Computed values

Crystal & Space group & Method & Remark & Magnetic moment [μ_B/atom] \\
\hline
Tl$_2$S & Fd$\bar{3}$m & r2SCAN+rVV10 & - & 0.00 \\
Co$_3$Be$_2$Al & P$\bar{3}$m1 & r2SCAN & - & 0.00 \\
Be11NiSe12 & Fdd2 & r2SCANh & - & 0.00 \\
Zr$_2$Fe$_2$GeSi & Pmma & r2SCAN & - & 0.82 \\
CsAuTe & R$\bar{3}$ & r2SCAN+rVV10 & - & 0.00 \\
Hf$_8$Cu$_5$Pb$_2$ & P4/mmm & r2SCAN & - & 0.00 \\
BaSr$_2$La$_2$YTe$_6$ & P$\bar{3}$m1 & r2SCAN+rVV10 & - & 0.00 \\
Tl$_8$RuP$_7$O$_{16}$F$_{16}$ & Amm2 & r2SCAN+rVV10 & the magnetic order is undecided & 0.02 \\